Calculations on InGa4P2As3 (Imm2) (-1% uniaxial strain parallel to [010]) with SG4 yield a conduction-band effective mass of 0.05 m₀.
Calculations on CsNa2VSe4 (I-42m) with r²SCAN yield a conduction-band effective mass of 1.09 m₀.